Calculated properties

thermal ALD of Ni2Al3 from Ni(EtCp)2 first and AlH(CH3)2 second, on an Al-terminated Ni2Al3(10-11) surface, doses: 10 Pa for 2 s then 100 Pa for 10 s, with 5 s purges by a mean-field microkinetic model on r2SCAN+rVV10//rev-vdW-DF2 (worse than guessing on published processes) (remark: this model missed its lab check; the model has no sink for the precursor's carbon, so any that stays limits growth; the cycles deposit an excess of the co-reactant's metal, with solid C favoured; the co-reactant alone keeps depositing its own metal) → net Al growth per cycle (300 °C) 170000 atoms/nm², net Ni growth per cycle (300 °C) 0.00 atoms/nm², net Al growth per cycle (400 °C) 1.9e+06 atoms/nm², net Ni growth per cycle (400 °C) 0.00 atoms/nm²